{"compound": "CsV3O6(SeO3)(TeO3)", "space_group": "#173", "method": "DFT (r2SCAN)", "volume per atom [A^3/atom]": 14.3}